DFT results

CuPt₉Zr₂ (P4/mmm, no. 123)
functional: DFT-r2SCAN
σ_abs/V for a small spherical nanoparticle in water at λ = 400–700 nm: 9.9 μm²/μm³
σ_abs/V for a small spherical nanoparticle in water at λ = 700–1350 nm: 3.5 μm²/μm³